First-principles data

Q: What does DFT-r2SCAN give for monoclinic NiCaGe in P2₁/c, monoclinic?
A: The formation energy is -0.59 eV/atom.